Calculations on the (100) face of NiCo₂Si₆ [No. 71] (5.7 Å film) with BLYP yield a work function φ of 4.37 eV.
Calculations on a nanosheet of SnHfS₂Se₂ [No. 6] (2 layers) with PBE+D3(BJ) (remark: doubtful) yield a work function φ of 5.83 eV.
Calculations on the (11-20) face of In₄AuPt [No. 166] (4.6 Å film) with PBE yield a work function φ of 4.10 eV.
Calculations on the (11-20) surface of α-MnTe [P63/mmc] (8.4 Å film) with LDA (remark: not the ground state) yield a work function φ of 4.86 eV. In the lab, MnTe (P63/mmc) shows a work function of 5.14 eV (film, UPS).
Calculations on the (110) face of barium disilicide [No. 141] (5.0 Å film) with PBE yield a work function φ of 2.73 eV.
Calculations on the (010) face of AlGa [No. 8] (8.9 Å film) with PBE yield a work function φ of 3.86 eV.
Calculations on a (111) surface slab of In₃Y (about 10 Å thick, with Al for the outermost In) with PBE yield a work function φ of 3.81 eV.
With vdW-DF-cx, we obtain for the (10-10) face of Ta₂ZrC₃ [No. 164] (5.5 Å film) a work function φ of 4.22 eV.
Calculations on the (10-10) face of CrHf₂N₃ [No. 164] (8.2 Å film) with RPBE yield a work function φ of 3.24 eV.
With rev-vdW-DF2, we obtain for the (10-10) face of Sn₂AuLi [No. 164] (3.8 Å film) a work function φ of 4.32 eV.
Calculations on the (110) face of NiCo₂Fe [No. 123] (5.2 Å film) with vdW-DF-cx yield a work function φ of 4.89 eV.
Calculations on the (100) face of MoWSi₄ [No. 12] (15.6 Å film) with LDA yield a work function φ of 4.65 eV.
With LDA, we obtain for the (100) face of Co₄Ru₃ [No. 12] (8.2 Å film) a work function φ of 5.18 eV.
With optB88-vdW, we obtain for the (100) surface of rutile MoO2 [P42/mnm] (4.7 Å film) (remark: doubtful) a work function φ of 4.67 eV. When MoO2 (P21/c) is measured, the work function is 5.9 eV (photoemission spectroscopy).
With PBE+rVV10L, we obtain for a (110) surface slab of BiNa (about 12 Å thick ({100} on the underlying cubic axes)) a work function φ of 3.58 eV.
With PBEsol, we obtain for the (11-20) face of CdHg [No. 166] (10.6 Å film) a work function φ of 4.14 eV.